First-principles data

| formula | system | theory | remark | result |
|---|---|---|---|---|
| combined attack of HF and H3O⁺ on an In(OH)F(H2O)-OIn(OH)2(H2O) cluster representing In2O3 with In–O bond rupture in aqueous medium | pathway with the new ligand coordinating to the metal first, 3 additional explicit waters, preformed etchant complex at 1 mol/L | PBE0-D3(BJ)/SMD//B3LYP-D4 | this method missed its lab check; the change with temperature is unreliable; the metal has fewer neighbors than in many solids, so may react far more easily than its film; the metal may hold too few waters; ωB97M-V's barriers on metals are below measured ones; forms with a further bridge, which can be much lower, were left out | log10(k_Eyring/s⁻¹) per bond at 80 °C with 1 mol/L pre-associated etchant 6.8 |
| neutral Si–O bond hydrolysis in Si(OSiH3)2(OCH3)–OSiH3 (SiO2 cluster model) in water | associative pathway in pure water, 3 extra explicit H2O | PBE0-D3(BJ)/SMD//B3LYP-D4 | this method missed its lab check; the change with temperature is unreliable | log10 of the per-bond transition state theory rate in s⁻¹ at 80 °C in pure H2O -1.1; log10 of the per-bond transition state theory rate in s⁻¹ at 160 °C in pure H2O -0.4 |
| breaking of the Al–N bond in the AlN model compound Al(OH)2(H2O)-NHAl(OH)2(H2O) by the HO2⁻ ion (its O–O bond remaining unbroken) under aqueous conditions | 3 additional explicit water molecules, 1 M etchant, pathway in which the metal first binds the incoming group | r²SCAN-D4/SMD//B3LYP-D4 | this method missed its lab check; the change with temperature is unreliable; the metal has fewer neighbors than in many solids, so may react far more easily than its film; the metal may hold too few waters; ωB97M-V's barriers on metals are below measured ones; forms with a further bridge, which can be much lower, were left out | log₁₀(k_TST/s⁻¹) per bond (80 °C, [etchant] = 1 M) 3.6 |
| Ge–Sn bond oxidation in GeH2(OH)-SnH3 (GeSn cluster model) by aqueous H2O2 | 3 extra explicit waters, c(etchant) = 1 mol/L, oxidation in one step | r²SCAN-D4/SMD//B3LYP-D4 | this method missed its lab check; the change with temperature is unreliable; B3LYP-D4 and ωB97M-V disagree, so the saddle may be misplaced | log₁₀(k_TST/s⁻¹) per bond (80 °C, [etchant] = 1 M) -0.7 |
| the aqueous cleavage of the Si-C bond of Si(OH)3-CH3 (a cluster model of a low-k organosilicate) by HF with H3O⁺ | 3 further explicit waters, etchant at 1 mol/L, its parts already together, associative path | DLPNO-CCSD(T)/CBS//B3LYP-D4 plus ωB97M-V/SMD solvation | this method missed its lab check; the change with temperature is unreliable | log10(k_Eyring/s⁻¹) per bond at 80 °C with 1 mol/L pre-associated etchant -13.3 |
| aqueous-phase Ge–H bond breaking by the OH⁻ ion in GeH(GeH3)2-H (a molecular model of germanium) | 1 further explicit water, etchant at 1 mol/L, direct path with no adduct | ωB97M-V/C-PCM//B3LYP-D4 | this method missed its lab check; the change with temperature is unreliable; with so few waters the separated reactants lie too high, so the etchant seems too reactive; ωB97M-V's barriers for Ge and SiGe are far above those from measured etch rates | log₁₀(k_TST/s⁻¹) per bond (80 °C, [etchant] = 1 M) -1.2 |
| aqueous cleavage of the Si-Si bond of SiH(NH2)2-SiH3 (a cluster model of silicon-rich nitride) by OH⁻ | 3 added explicit waters, c(etchant) = 1 mol/L, along the associative path | PBE0-D3(BJ)/SMD//B3LYP-D4 | this method missed its lab check; the change with temperature is unreliable | log₁₀(k_TST/s⁻¹) per bond (80 °C, [etchant] = 1 M) 4.5 |
| aqueous oxidation of the Si-Si bond of Si(OH)-Si across the dimer of a nine-atom cage cut from Si(100) and capped with H (a cluster model of silicon) by HO2⁻ | 3 more waters included explicitly, 1 mol dm⁻³ etchant, oxidation proceeds stepwise | r²SCAN-D4/SMD//B3LYP-D4 | this method missed its lab check; the change with temperature is unreliable | log₁₀(k_TST/s⁻¹) per bond (80 °C, [etchant] = 1 M) 7.0 |
| the aqueous cleavage of the Si-N bond of Si(NH2)2F-NHSiH3 (a cluster model of silicon nitride) by HF2⁻ | 3 further explicit waters, etchant at 1 mol/L, associative path | DLPNO-CCSD(T)/CBS//B3LYP-D4 plus ωB97M-V/SMD solvation | this method missed its lab check; the change with temperature is unreliable; probably overstates the barrier, as another protonated group would leave first; another path, with a much lower barrier, may be taken instead; ωB97M-V's Si-N barriers are far below those from measured etch rates | log₁₀(k_TST/s⁻¹) per bond (80 °C, [etchant] = 1 M) 3.9 |
| oxidative attack of HO2⁻ on the Si–Si bond of the SiH2(OH)–SiH3 cluster model of Si in water | 3 more waters included explicitly, 1 mol dm⁻³ etchant, oxidation proceeds stepwise | LC-ωPBE-D3(BJ)/SMD//B3LYP-D4 | this method missed its lab check; the change with temperature is unreliable | log₁₀(k_TST/s⁻¹) per bond (80 °C, [etchant] = 1 M) 5.1 |
| the aqueous cleavage of the Si-O bond of Si(OSiH3)(OH)2-OSiH3 (a cluster model of SiO2) by acetic acid | 3 further explicit waters, etchant at 1 mol/L, associative path | r²SCAN-D4/SMD//B3LYP-D4 | this method missed its lab check; the change with temperature is unreliable | log₁₀(k_TST/s⁻¹) per bond (80 °C, [etchant] = 1 M) -0.2 |
| aqueous SiH(SiH3)(OH)-SiH3 + H3O⁺ reaction (acid hydrolysis of the Si–Si bond in a cluster model of silicon) | 3 added explicit waters, c(etchant) = 1 mol/L, along the associative path | DLPNO-CCSD(T)/CBS//B3LYP-D4 plus ωB97M-V/SMD solvation | this method missed its lab check; the change with temperature is unreliable; probably too high, as the hydronium must stay beside the bond | log₁₀(k_TST/s⁻¹) per bond (80 °C, [etchant] = 1 M) -13.6; log₁₀(k_TST/s⁻¹) per bond (160 °C, [etchant] = 1 M) -10.7 |